step CH$_4$* → CH$_3$* + H* on CH$_3$-precovered Al$_3$Sc(111) (Al/Sc termination, 8.6 CH$_3$ nm⁻²), periodic surface cell of 1.16 square nanometres by harmonic transition-state theory on RPBE//rev-vdW-DF2 => base-10 logarithm of the per-site reverse rate constant in s⁻¹ at 300 °C and unit coverages 4.7, log10 of the reactive sticking coefficient at 300 °C, neglecting site blocking by the layer -24.0
CH$_3$CH* + O* -> CH$_3$C* + OH* on Ir (100) by harmonic transition-state theory on optB88-vdW//rev-vdW-DF2 (remark: the same calculation in rev-vdW-DF2 missed its lab check on barriers) => base-10 logarithm of the per-site reverse rate constant in s⁻¹ at 300 °C and unit coverages 3.1
step H$_2$O* → OH* + H* on hfac-precovered Rh(211) (1.7 hfac/nm²), 1.78 nm² cell, hfac: hexafluoroacetylacetonate by harmonic transition-state theory on rev-vdW-DF2 (remark: this method missed its lab check on clean surfaces' barriers; the layer has a lower arrangement that the search missed; counts from the reactant's rearranged layer; the search may have missed a lower arrangement of the layer) => base-10 logarithm of the per-site reverse rate constant in s⁻¹ at 300 °C and unit coverages 3.2
reaction SiH3Cl* → SiH3* + Cl* on Ni-terminated δ-Ni2Si(100) (axes b < a < c) precovered with 5.7 Cl per nm², periodic surface cell of 1.05 square nanometres by harmonic transition-state theory on rev-vdW-DF2 (remark: this method missed its lab check on clean surfaces' barriers; the barrier may be too high, as the path starts above the reactants' lowest state) => base-10 logarithm of the per-site reverse rate constant in s⁻¹ at 300 °C and unit coverages 8.6, log10 of the reactive sticking coefficient at 300 °C, neglecting site blocking by the layer 0.0